Computed values

LAK on r2SCAN geometries run on amorphous InGaZnO4 quenched at 270 K/ps, O atom (neighbours Ga at 1.87 Å (which has 3 O), In at 2.09 Å (5 O), In at 2.13 Å (6 O); 2.33 Å from the defect) at an O vacancy (charge +1; the missing O was bonded to 2 In and 1 Ga; nearest metals Ga at 1.3 Å, In at 2.3 Å, In at 3.0 Å, Zn at 3.1 Å and Zn at 3.6 Å) (remark: not checked against measurements; a learned potential made the glass; it may ionize in a larger cell; this form is never the stable one in HSE06) finished: ¹⁷O Fermi contact term = -60.9 MHz, ¹⁷O hyperfine principal value (smallest in magnitude) = -53.2 MHz, intermediate-magnitude principal component of the oxygen-17 hyperfine interaction = -53.5 MHz, principal ¹⁷O hyperfine coupling constant of largest magnitude = -76.1 MHz